Computed values

binary-encounter-Bethe (BEB) theory on G0W0 levels//ωB97X-D3(BJ) gives gaseous Bi(SH) (name: (sulfanyl)bismuth) (remark: not checked against measurements) a position of the maximum in the electron ionisation cross-section of 51 eV.
binary-encounter-Bethe (BEB) theory on G0W0 levels//ωB97X-D3(BJ) gives gaseous LiMe (name: methyllithium) (remark: not checked against measurements) a position of the maximum in the electron ionisation cross-section of 54 eV.
binary-encounter-Bethe (BEB) theory on G0W0 levels//ωB97X-D3(BJ) predicts that gaseous ZnClI (name: chloroiodozinc) (remark: not checked against measurements) has a position of the maximum in the electron ionisation cross-section of 66 eV.
binary-encounter-Bethe (BEB) theory on G0W0 levels//ωB97X-D3(BJ) predicts that gaseous Si(CH2Ph)F3 (name: (benzyl)trifluorosilane) (remark: not checked against measurements) has a position of the maximum in the electron ionisation cross-section of 83 eV.
binary-encounter-Bethe (BEB) theory on G0W0 levels//ωB97X-D3(BJ) predicts that gaseous Si(allyl)Cl3 (name: (allyl)trichlorosilane) (remark: not checked against measurements) has a position of the maximum in the electron ionisation cross-section of 70 eV.
binary-encounter-Bethe (BEB) theory on Hartree-Fock orbitals with an ωB97M-V threshold predicts that gaseous S(NEtMe)2 (name: bis(ethylmethylamido)sulfur) (remark: not checked against measurements) has a position of the maximum in the electron ionisation cross-section of 75 eV.
binary-encounter-Bethe (BEB) theory on G0W0 levels//ωB97X-D3(BJ) gives gaseous SiCl2(SMe2) (name: dichloro(dimethyl sulfide)silicon) (remark: not checked against measurements) a position of the maximum in the electron ionisation cross-section of 64 eV.
binary-encounter-Bethe (BEB) theory on G0W0 levels//ωB97X-D3(BJ) predicts that gaseous GeMe(NH2) (name: amido(methyl)germanium) (remark: not checked against measurements) has a position of the maximum in the electron ionisation cross-section of 64 eV.
binary-encounter-Bethe (BEB) theory on G0W0 levels//ωB97X-D3(BJ) predicts that gaseous Se(iPr)Cl (name: chloro(isopropyl)selenium) (remark: not checked against measurements) has a position of the maximum in the electron ionisation cross-section of 67 eV.
binary-encounter-Bethe (BEB) theory on G0W0 levels//ωB97X-D3(BJ) gives gaseous thiophene (remark: not checked against measurements) a position of the maximum in the electron ionisation cross-section of 69 eV.